First-principles data

formula  symmetry  functional  result
trizinc diphosphate  P-1  r²SCAN  electron band mass 0.44 m_0
Ca2Rh3P3  Pmmn  r²SCAN  mean ε2 over 800–2500 nm (interband only, no Drude term) 29
C10H11N3O3  Cc  r2SCAN+rVV10 shifted to the HSE06 gap  static index of refraction (electronic only) 1.87; high-frequency dielectric constant 3.51; RI at 589 nm 1.98; Δn(λ → ∞) 0.441; birefringence Δn at 589 nm 0.576; reciprocal dispersive power 8.9
Tl2SrNb2O7  C2/m  r2SCAN+rVV10  principal EFG component Vzz at the Tl site -10.7 ×10²¹ V/m²; η of the EFG at Tl 0.60; principal EFG component Vzz at the Sr site 1.21 ×10²¹ V/m²; η of the EFG at Sr 0.26; Sr quadrupolar coupling magnitude 8.94 MHz; maximum strontium nuclear quadrupole resonance (NQR) frequency 1.48 MHz
CaPd6Zn5  Cmmm  r²SCAN  formation energy -0.57 eV/atom
LiInUCl6  P-31c  r2SCAN+U  distance to the convex hull 61 meV per atom; mass density 3.45 g cm⁻³
Fe3Ge  I4/mmm  r²SCAN  volume-normalised absorption cross-section of a small spherical particle in water over 400–700 nm 16 μm²/μm³; volume-normalised absorption cross-section of a small spherical particle in water over 700–1350 nm 5.9 μm²/μm³
GdSbBr6  C2  HSE06  calculated energy gap 3.74 eV
NaBi(CO3)2  C2/c  HSE06  calculated energy gap 5.45 eV
Li2Au2GaGe  P-6m2  r²SCAN  real dielectric function ε1(633 nm) -9.6; ε2 at 633 nm 18
NaSc2I6  P-31c  r2SCAN+rVV10  formation energy -1.42 eV/atom
RuRhP  F-43m  r²SCAN  n(Ru 4d) per atom summed over filled states 7.3; normalized first moment of the occupied Ru 4d projected density of states about EF -2.45 eV; n(Rh 4d) per atom summed over filled states 8.2; normalized first moment of the occupied Rh 4d projected density of states about EF -2.85 eV; n(P 3p) per atom summed over filled states 3.3; normalized first moment of the occupied P 3p projected density of states about EF -5.57 eV